Computed values

Calculations on a Bi dopant on a Ta site (BiTa) in 2H-TaS₂ (5.56% Bi) with r²SCAN+D3(BJ) (remark: doubtful: the cells may differ in a second way, such as a distortion that only some of them made, so their differences needn't come from the stated change) yield a density of states N(E) averaged over approximately EF ± 0.4 eV of 0.489 states/eV per atom.